First-principles data

| Compound | Symmetry | Case | Theory | Remark | Result |
|---|---|---|---|---|---|
| CoAg2Al | P3m1 | at 15 GPa | LDA (VWN) | - | theoretical E_gap 0.00 eV |
| tetragonal hafnium oxide | - | under biaxial strain of +1% in the (001) plane | PBE | - | softest optical mode frequency at q = 0 (negative if unstable) -44.39 1/cm |
| Ta3TiSi8 | C222 | +2.4% strain applied along the [010] axis | r2SCAN | - | volume per atom 14.5 Å³/atom |
| ordered Ta0.5Nb0.5C | P-6m2 | under biaxial strain of -2.4% in the (0001) plane | PET-OMat-S (machine-learned potential) | without LO-TO splitting | highest phonon wavenumber at q = 0 (without LO–TO splitting) 669 1/cm |
| CaCo2ZrO6 | P4/mmm | - | SevenNet-0 (machine-learned potential) | - | volume per atom 10.4 Å³/atom |
| ordered In0.25Ga0.75As0.75Sb0.25 | Pmm2 | - | PET-OMat-S (machine-learned potential) | - | softest optical mode frequency at q = 0 (negative if unstable) 44.74 1/cm |
| Nb2VSi6 | C222 | - | revPBE | - | ΔEf -0.49 eV atom⁻¹ |
| SrSnS2 | P2_1/c | with the lattice vectors of BaSnS2 | LDA | - | average distance from each atom to its closest neighbor 2.706 Å; mean bond length between the Sr site and its 6 nearest neighbours 3.061 Å |
| Ru6Rh7Co | P3m1 | +2% biaxial strain in (0001), no Poisson relaxation | PBE | doubtful | strain-induced change in total energy 20.15 meV/atom |
| ordered CdSe0.5Te0.5 | P-4m2 | under biaxial strain of +3% in the (001) plane | Stillinger-Weber (force field) | - | volume per atom 31.7 Å³/atom |
| BaSr2Ti3O9 | P-3m1 | - | PBEsol | - | CBM effective mass 0.55 m_0 |
| Cs2AgGaCl6 | P4/mmm | at 1 GPa | PBEsol | - | ΔV/V -3.063 % |